r²SCAN+rVV10 gives a P_O center (4-fold site) in Ca2O4Sn (space group Pbam) (substitution level 1/16) a substitution energy E_sub of 6.40 eV.
SevenNet-l3i5 (machine-learned potential) predicts that Fe substituting for Si in Si2CN4 (space group Pc) (1 in 8) has a substitution energy E_sub of 4.57 eV.
DFT (LDA) predicts that a (100)-oriented surface of AgAlS2 (space group Pna2_1) (9.9 Å thick film) has an E_vac − E_VBM of 6.21 eV.
DFT (LDA) gives a (010)-oriented surface of Ni3Si4 (space group C2/m) (5.4 Å thick film) (remark: doubtful: it includes the strain energy of another functional's geometry) a surface energy per unit area of 2.03 J m-2.
rev-vdW-DF2 predicts that an isolated sheet of At2Br (space group C2) (number of layers: 2) has an E_vac − E_VBM of 6.03 eV.
DFT-r2SCAN gives a V_Sr⁰ center in As3GePd4Sr2 (space group P-4m2) (supercell of 30 atoms) a mean radial displacement of the defect's first coordination shell (positive outward) of -0.022 angstrom and a maximum host-atom displacement Δr_max of 0.081 angstrom.
DFT-HSE06 gives Ta substituting for Ca in CaWO4 (space group C2/c) (1 in 4) (remark: doubtful) a M_tot per cell of 0.500 μB and a maximum site-projected spin moment of 0.582 μB.
TM predicts that a Ga_Pd center in orthorhombic PdSi (substitution level 1/16) (remark: doubtful: it includes the strain energy of another functional's geometry) has a substitution energy E_sub of 2.30 eV.
DFT-PBEsol predicts that a (010)-oriented surface of CKNSe (space group P2_1/c) (3.7 Å thick film) has an electron affinity χ of 1.59 eV.
DFT-PBEsol gives a slab model of the (100) surface of AgF4Pd (film thickness ca. 11 Å, Miller indices {110} referred to the underlying tetragonal lattice) a cell parameter a of 3.420 angstrom, a cell length b of 7.102 angstrom, an average nearest-neighbor distance of 2.049 angstrom and a distance between the outermost atomic planes of 9.626 angstrom.
HISS predicts that a (0001)-oriented surface of Bi2NTi6 (space group P-3m1) (19.2 Å thick film) has a workfunction of 4.01 eV.
DFT-r2SCAN gives a Ta_Ti⁰ center in Mo2TaTi2 (space group R-3m) (35-atom host supercell, chemical potentials taken from the elemental phases) a defect formation energy of 0.00 eV.